DFT results

[SevenNet-l3i5 (machine-learned potential)] ordered MgS0.875Se0.125 (No. 156): mean atomic volume = 23.6 Å^3/atom
[PBE+U] Sb2TaVO8 (No. 2): theoretical gap between occupied and unoccupied bands at the sampled k-points (may overestimate the band gap, reported as 0 below 0.1 eV) = 1.62 eV
[revPBE] Na4RuO4 (No. 87): net magnetic moment μ = 0.22 μB per atom
[DFT-PBEsol] AgCu (No. 156), ε_biax = -2.25% in the (11-20) plane: mean atomic volume = 14.0 Å^3/atom